Simulation summary

a-In-Ga-O (cation ratio In:Ga = 1:2), random atom, no defects introduced; LAK ΔSCF on r2SCAN geometries (remark: not checked against measurements; a learned potential made the glass); In 3d binding energy minus its mean over In atoms in the defect-free film, highest of 4 sites 0.35 eV; In 3d binding energy shift scatter (1σ, 4 sites) 0.21 eV; avg. ΔBE(O 1s) (16 sites, vs. mean O BE of the defect-free film) -0.03 eV; lowest of 16 site-resolved oxygen 1s binding-energy shifts, with the oxygen mean in the defect-free film taken as zero -0.64 eV; O 1s binding energy minus its mean over O atoms in the defect-free film, highest of 16 sites 0.49 eV; O 1s binding energy shift scatter (1σ, 16 sites) 0.36 eV
amorphous 10:1:1 indium-gallium-zinc oxide, In atom (with a share of the trapped electrons; neighbours O at 2.10, 2.15 and 2.15 Å; nearest metal In at 2.74 Å; 2.76 Å from the defect) at interstitial H (charge -1; as a hydroxyl; nearest metals In at 2.6 Å, Zn at 2.6 Å, In at 2.7 Å, In at 2.8 Å and Zn at 2.9 Å); HSE06 ΔSCF on r2SCAN geometries (remark: not checked against measurements; a learned potential made the glass; it may ionize in a larger cell; metals trap two of the electrons, and in HSE06 such forms are almost never as stable as charge +1; without the cell's charged background, about 0.2 eV higher per unit of positive charge); indium 3d core-level binding energy minus its mean value in the film without defects -0.45 eV
a-In-Ga-O (cation ratio In:Ga = 1:1), metal with a share of the trapped electrons at an O vacancy (charge 0); HSE06 ΔSCF on r2SCAN geometries (remark: not checked against measurements; a learned potential made the glass; some sites may ionize in a larger cell; some sites aren't minima in HSE06; some sites include a lasting rearrangement of the glass); mean shift in In 3d core-electron binding energy (ΔCEBE) across 17 sites where the atom is indium, measured from that element's average in the defect-free film -0.37 eV; lowest In 3d chemical shift from the mean indium binding energy in the defect-free film (17 sites where the atom is indium) -0.96 eV; shift in In 3d core-electron binding energy (ΔCEBE) from the In average of the film without defects, maximum of 17 indium sites 0.18 eV; 1σ scatter in ΔE$_{B}$(In 3d) over 17 sites where the atom is In 0.29 eV; average In 3d chemical shift for indium bonded to 4 O (12 sites, relative to the mean indium binding energy in the defect-free film) -0.35 eV; average In 3d chemical shift for indium bonded to 5 O (3 sites, relative to the mean indium binding energy in the defect-free film) -0.54 eV
amorphous In-Zn oxide (In:Zn = 5:1), In atom (with a share of the trapped electrons; neighbours O at 2.11, 2.16, 2.25, 2.34 and 2.62 Å; nearest metal In at 2.98 Å; 2.4 Å from the defect) at an O vacancy (charge 0; the missing O was bonded to 4 In; nearest metals In at 2.0 Å, In at 2.1 Å, In at 2.3 Å, In at 2.4 Å and In at 3.5 Å); r2SCAN ΔSCF (remark: not checked against measurements; a learned potential made the glass; it may ionize in a larger cell); indium 3d core-level binding energy minus its mean value in the film without defects -0.48 eV
a-InGaZnO$_{4}$ (cooling rate 3 K/ps), In atom (with a share of the trapped electrons; neighbours O at 2.16, 2.26 and 2.43 Å; nearest metal Zn at 2.92 Å; 3.52 Å from the defect) at interstitial H (charge -1; as a hydroxyl; nearest metals Ga at 2.4 Å, In at 2.7 Å, Ga at 2.7 Å, In at 2.9 Å and Ga at 3.2 Å); HSE06 ΔSCF on r2SCAN geometries (remark: not checked against measurements; a learned potential made the glass; it may ionize in a larger cell; metals trap two of the electrons, and in HSE06 such forms are almost never as stable as charge +1; without the cell's charged background, about 0.2 eV higher per unit of positive charge); indium 3d core-level binding energy minus its mean value in the film without defects -0.56 eV
a-In-Ga-O (cation ratio In:Ga = 2:1), In atom (with a share of the trapped electrons; neighbours O at 2.10, 2.15, 2.25 and 2.27 Å; nearest metal Ga at 2.60 Å; 4.53 Å from the defect) at interstitial H (charge -1; as a hydroxyl; nearest metals Ga at 2.4 Å, In at 2.7 Å, In at 2.8 Å, In at 2.8 Å and In at 3.2 Å); HSE06 ΔSCF on r2SCAN geometries (remark: not checked against measurements; a learned potential made the glass; it may ionize in a larger cell; metals trap two of the electrons, and in HSE06 such forms are almost never as stable as charge +1; without the cell's charged background, about 0.2 eV higher per unit of positive charge); indium 3d core-level binding energy minus its mean value in the film without defects -0.62 eV
amorphous In2O3, In atom (with a share of the trapped electrons; neighbours O at 2.07, 2.12, 2.17 and 2.50 Å; nearest metal In at 2.89 Å; 1.9 Å from the defect) at an O vacancy holding one H (charge -1; as H on metal; the missing O was bonded to 3 In; nearest metals In at 1.4 Å, In at 1.9 Å, In at 2.3 Å, In at 3.1 Å and In at 3.8 Å); LAK ΔSCF on r2SCAN geometries (remark: not checked against measurements; a learned potential made the glass; metals trap two of the electrons, and in HSE06 such forms are almost never as stable as charge +1; without the cell's charged background, about 0.2 eV higher per unit of positive charge); indium 3d core-level binding energy minus its mean value in the film without defects -0.42 eV
a-In-Zn-O (cation ratio In:Zn = 1:3), In atom (neighbours O at 2.10, 2.11, 2.16, 2.19 and 2.20 Å; nearest metal Zn at 2.95 Å), defect-free, melt-quenched sample 1; r2SCAN ΔSCF (remark: not checked against measurements; a learned potential made the glass); indium 3d core-level binding energy minus its mean value in the film without defects 0.13 eV
a-In-Ga-O (cation ratio In:Ga = 3:1), In atom (neighbours O at 2.07, 2.14, 2.20, 2.21 and 2.27 Å; H at 1.83 Å; nearest metal In at 3.04 Å; 1.83 Å from the defect) at an O vacancy holding two H (charge 0; as two H on metals; the missing O was bonded to 3 In; nearest metals In at 1.9 Å, In at 2.1 Å, In at 2.1 Å, In at 3.7 Å and In at 3.7 Å); HSE06 ΔSCF on r2SCAN geometries (remark: not checked against measurements; a learned potential made the glass); indium 3d core-level binding energy minus its mean value in the film without defects -0.39 eV
amorphous 4:1:1 indium-gallium-zinc oxide, In atom (with a share of the trapped electrons; neighbours O at 2.06, 2.10 and 2.16 Å; nearest metal In at 2.90 Å; 3.69 Å from the defect) at an O vacancy holding one H (charge -1; as H on metal; the missing O was bonded to 4 In; nearest metals In at 1.8 Å, In at 2.0 Å, In at 2.6 Å, In at 2.8 Å and In at 3.4 Å); r2SCAN ΔSCF (remark: not checked against measurements; a learned potential made the glass; it may ionize in a larger cell; metals trap two of the electrons, and in HSE06 such forms are almost never as stable as charge +1; without the cell's charged background, about 0.2 eV higher per unit of positive charge); indium 3d core-level binding energy minus its mean value in the film without defects -0.48 eV
amorphous 1:4:1 indium-gallium-zinc oxide, In atom (neighbours O at 2.03, 2.07, 2.12, 2.15 and 2.26 Å; nearest metal Ga at 2.97 Å), defect-free, melt-quenched sample 1; HSE06 ΔSCF on r2SCAN geometries (remark: not checked against measurements; a learned potential made the glass); indium 3d core-level binding energy minus its mean value in the film without defects -0.01 eV
a-In-Zn-O (cation ratio In:Zn = 1:1), In atom (with a share of the trapped electrons; neighbours O at 2.08, 2.15, 2.26 and 2.31 Å; nearest metal In at 2.87 Å; 2.76 Å from the defect) at interstitial H (charge -1; as a hydroxyl; nearest metals Zn at 2.5 Å, Zn at 2.6 Å, Zn at 2.7 Å, In at 2.8 Å and Zn at 3.0 Å); HSE06 ΔSCF on r2SCAN geometries (remark: not checked against measurements; a learned potential made the glass; it may ionize in a larger cell; metals trap two of the electrons, and in HSE06 such forms are almost never as stable as charge +1; includes a lasting rearrangement of the glass; without the cell's charged background, about 0.2 eV higher per unit of positive charge); indium 3d core-level binding energy minus its mean value in the film without defects -1.05 eV